Q: What does HSE06 give for BiSc2Y2S3 (Cmmm)?
A: The ΔEf is -1.8 eV/atom.

Q: What does MS-PBEl give for Ru3VTa2 (P63/mmc) (remark: doubtful: it includes the strain energy of another functional's geometry)?
A: The ΔEf is -0.3 eV/atom.

Q: What does r²SCAN+SOC give for Sc2RhCu (Fm-3m)?
A: The ΔEf is -0.7 eV/atom.

Q: What does PET-OMat-S (machine-learned potential) give for InMnNb6 (Pm-3)?
A: The ΔEf is 0.1 eV/atom.

Task: estimate the RPA@r²SCAN result for Ir3Au (R-3m).
Answer: ΔEf 0.2 eV/atom

Task: estimate the PBEsol result for CePtIn2 (Cmcm).
Answer: ΔEf -0.7 eV/atom

Q: What does PBEsol give for Ba2FeMoO6 (barium iron molybdate) (P4/mmm)?
A: The ΔEf is -2.3 eV/atom.

Q: What does PBEsol give for Cu3AgO4 (Pmmm)?
A: The ΔEf is -0.5 eV/atom.

Q: What does r2SCAN give for HfGe2SiO8 (Immm)?
A: The ΔEf is -2.5 eV/atom.

Q: What does HSE06 give for ScKTe2 (R-3m)?
A: The ΔEf is -1.5 eV/atom.

Task: estimate the HSE06 result for AlGeSb (P-3m1) (remark: doubtful: it includes the strain energy of another functional's geometry).
Answer: ΔEf 0.0 eV/atom

Q: What does PET-OMat-S (machine-learned potential) give for Au3Te6BrCl2 (P1)?
A: The ΔEf is -0.3 eV/atom.